Calculated properties

At the MACE-MPA-0 (machine-learned potential) level, a neutral Si-on-Hf antisite in HfSi2O6 in C2/c (36-atom cell, from the pure elements) shows an E_form of 4.47 eV.
At the SG4 level, CeIr₂B₂C in I4/mmm shows a calculated bandgap of 0.00 eV.
At the HSE06 level, the (100) surface of NaCuZrTe₃ in Pnma (film thickness 14.7 Å) shows a calculated smallest direct gap of 0.586 eV.
At the vdW-DF-cx level, neutral Ba_La in Ba₃LaAg₄ in P4/mmm (32-atom supercell, referenced to the pure elements) (remark: doubtful: it includes the strain energy of another functional's geometry) shows an E_form of -0.13 eV.
According to DSH, Au_Mg in MgBeZn₂O₄ in I-42m (1-in-4 replacement) (remark: doubtful: a hybrid seldom loses a moment, so this one has probably kept a false state from its start) has a calculated width of the largest electronic gap close to EF of 1.972 eV, a calculated energy gap between occupied and unoccupied states of 0.000 eV, a total spin magnetic moment of the cell of 0.000 Bohr magnetons and a maximum local spin moment of 0.000 Bohr magnetons.
According to LDA, the (110) surface of BeZnSe₂ in Pmn2₁ (film thickness 10.2 Å) has an electron affinity χ of 4.16 eV.
According to WC, Pt₇Cu₅ in P4mm has a N(E) within ~0.4 eV of EF of 1.010 states/eV per atom.
According to HSE06+D3, HfSe₃ in P2₁/m has a calculated smallest direct gap of 1.375 eV.